At the DD-r2SCAN level, O on C's site next to interstitial H in 4H-SiC (P63mc) (in its lowest form at each charge) (remark: not checked against measurements) shows a charge-state -1 relaxation volume, Fermi level pinned to the valence band edge of 5.1 Å3, a relaxation volume in charge state -1 with the Fermi level at the conduction band minimum of 4.7 Å3, a dE_f/dε_∥ ((001) biaxial strain, tension positive, charge state -1, EF = E_VBM) of 33 meV/%, a rate of change of the formation energy with uniaxial-stress tensile strain along [100], q = -1, Fermi energy at the valence band edge, lowest value over orientations of -34 meV/% and a strain coefficient of the formation energy (tension positive) for uniaxial loading along [100] with free lateral relaxation, most positive over orientations, charge -1, Fermi level at EV of 102 meV/%.